Task: estimate the SCAN result for Ba<sub>3</sub>In<sub>2</sub>O<sub>6</sub> (I4/mmm) ((001)-plane biaxial strain: -2.4%, cell clamped out of plane).
Answer: E<sub>strain</sub> 20.00 meV per atom and average in-plane stress (σ<sub>xx</sub> + σ<sub>yy</sub>)/2 (tensile > 0) -7.542 GPa

Task: estimate the DFT (r2SCAN) result for delafossite AgAlO2 (R-3m) (-2.4% uniaxial strain along [1-100], other dimensions held).
Answer: E<sub>strain</sub> 7.006 meV per atom and uniaxial stress σ (positive in tension) -8.360 GPa